Computed values

r²SCAN run on KCrH4 [P-1, #2] finished: hole eff. mass (3° from a) = 6.8 m_0, hole mass 16° off [111] = 13 m_0
r²SCAN run on LaAuO3 [P2_1/m, #11] finished: hole mass 7° off [101] = 1.4 m_0, m_h* (∥ b) = 1.9 m_0, hole mass 21° off [10−1] = 6.3 m_0
r2SCAN+U+rVV10 run on Fe3IBr7 [P1] finished: hole mass 4° off [01−1] = 0.82 m_0, hole mass 10° off [111] = 6.5 m_0, hole effective mass at 17° from the a* axis = 20 m_0
r²SCAN run on LaIn3S6 [P2_1/m, #11] finished: c-axis hole mass m_h,c = 0.75 m_0, m_h* (∥ b) = 1.7 m_0, hole effective mass perpendicular to the bc plane = 6.8 m_0
r²SCAN run on PbGaF5 [I4/m, #87] finished: c-axis hole mass m_h,c = 1.5 m_0
r2SCAN+rVV10 run on Ba2GeTe4 [Ama2, #40] finished: m_h* (∥ b) = 0.59 m_0, c-axis hole mass m_h,c = 1.1 m_0, effective mass of holes in the a direction = 2.1 m_0
r2SCAN+rVV10 run on FrYSe4 [P4/nbm, #125] finished: ab-plane hole mass = 0.31 m_0
r²SCAN run on Na2Tl3RhF9 [P-3m1] finished: ab-plane hole mass = 3.3 m_0, c-axis hole mass m_h,c = 3.9 m_0
r2SCAN+rVV10 run on PtC10N2H8Cl2F2 [P-1, #2] finished: hole mass 19° off [110] = 35 m_0, hole mass 18° off [1−1−1] = 47 m_0
r2SCAN+U run on TlBiMnF6 [P-31c, #163] finished: ab-plane hole mass = 5.7 m_0, c-axis hole mass m_h,c = 5.1 m_0
r²SCAN run on V2Ir2GeSi [Pm, #6] finished: hole mass 2° off [101] = 0.93 m_0, hole mass transverse to that direction = 0.98 m_0
r2SCAN+U run on SrBiCoRuO6 [Pc, #7] finished: hole effective mass m_h* at 14° from the (001) normal = 4.7 m_0, m_h* (∥ b) = 6.4 m_0, hole eff. mass (14° from a) = 7.7 m_0
r²SCAN run on La5Ge3N9 [Aea2, #41] finished: m_h* (∥ b) = 1.6 m_0, c-axis hole mass m_h,c = 2.1 m_0, effective mass of holes in the a direction = 2.5 m_0
r2SCAN+rVV10 run on C8H3Cl2CuNO4 [P2_1/c, #14] finished: c-axis hole mass m_h,c = 3.3 m_0, m_h* (∥ b) = 6.8 m_0, hole effective mass perpendicular to the bc plane = 25 m_0
r²SCAN run on barium superoxide [C2, #5] finished: hole effective mass at 22° from the c axis = 3.9 m_0, hole mass 9° off [101] = 5.7 m_0, m_h* (∥ b) = 13 m_0
r2SCAN+rVV10 run on Rb2KEuCl6 [R-3m, #166] finished: ab-plane hole mass = 2.9 m_0, c-axis hole mass m_h,c = 17 m_0
r2SCAN+rVV10 run on TlNp2Br6 [C2/m] finished: hole mass 5° off [10−1] = 1.3 m_0, m_h* (∥ b) = 3.8 m_0, hole mass 10° off [101] = 19 m_0
r2SCAN+U+rVV10 run on titanous chloride [C2/m, #12] finished: [10−1] hole mass = 8.8 m_0, m_h* (∥ b) = 8.8 m_0, hole mass 3° off [101] = 28 m_0
r2SCAN+U+rVV10 run on FeBr2·4H2O [P2_1/c, #14] finished: c-axis hole mass m_h,c = 4.2 m_0, m_h* (∥ b) = 9.6 m_0
r²SCAN run on BaPr2PdO5 [P4/mbm] finished: ab-plane hole mass = 5.2 m_0, c-axis hole mass m_h,c = 2.5 m_0
r2SCAN+rVV10 run on C14H12CuN8S2 [C2/c, #15] finished: m_h* (∥ b) = 6.8 m_0, hole effective mass at 5° from the c axis = 11 m_0
r²SCAN run on bismuth oxysulphide [Pnnm, #58] finished: c-axis hole mass m_h,c = 0.48 m_0, effective mass of holes in the a direction = 1.3 m_0, m_h* (∥ b) = 30 m_0
r²SCAN run on PmSmTb2N4 [P2/m, #10] finished: m_h* (∥ b) = 0.48 m_0, hole effective mass at 17° from the a* axis = 0.49 m_0, hole effective mass at 17° from the c axis = 0.50 m_0
r²SCAN run on CsRbF3 [Cm, #8] finished: effective mass of holes in the a direction = 18 m_0, m_h* (∥ b) = 28 m_0